{"compound": "AuPt2Pd4", "space_group": "C2/m", "method": "DFT (r2SCAN)", "elastic stiffness constant C44 [GPa]": 69.8, "elastic stiffness constant C55 [GPa]": 40.1, "elastic stiffness constant C66 [GPa]": 76.7, "elastic stiffness constant C15 [GPa]": -20.9, "elastic stiffness constant C25 [GPa]": 5.2, "elastic stiffness constant C35 [GPa]": 18.4}
{"compound": "PtCu2AuZn4", "space_group": "Pmm2", "method": "DFT (r2SCAN)", "resistivity–mean free path product along the worst axis [×10⁻¹⁶ Ω m²]": 12.6}
{"compound": "GaCuTi", "space_group": "P-6m2", "method": "DFT (r2SCAN)", "σ_abs/V for a small spherical nanoparticle in water at λ = 400–700 nm [μm²/μm³]": 17, "σ_abs/V for a small spherical nanoparticle in water at λ = 700–1350 nm [μm²/μm³]": 5.1}
{"compound": "ZnCu11Y", "space_group": "C2/m", "method": "DFT (r2SCAN)", "Y 4d contribution to N(EF) in states per eV per Y atom": 0.75, "Cu 3d contribution to N(EF) in states per eV per Cu atom": 0.093, "Zn 3d contribution to N(EF) in states per eV per Zn atom": 0.010}
{"compound": "AuMoZrHf", "space_group": "P4mm", "method": "DFT (r2SCAN)", "compression modulus [GPa]": 154}
{"compound": "Sr2MnScO6", "space_group": "Fm-3m", "method": "r2SCAN+U", "magnetic moment [μB/atom]": 0.40}
{"compound": "CuEuNdS3", "space_group": "Pnma", "system": "Eu-151 Mossbauer data", "method": "DFT (r2SCAN)", "isomer shift at Eu nuclei (EuF3 standard) [mm/s]": -11.9, "electric quadrupole interaction parameter eQV_zz for europium [mm/s]": -4.59, "Vzz(Eu) [×10²¹ V/m²]": -3.66, "ηQ(Eu)": 0.35}
{"compound": "AlCo3Si5", "space_group": "C2/c", "method": "DFT (r2SCAN)", "compression modulus [GPa]": 181}